r2SCAN meta-GGA predicts that TiNiAl$_6$ (C2/m) (under an applied pressure of 5 GPa) has a longest distance from Ti to its first shell of neighbours of 2.792 Å and a change in volume of -3.906 %.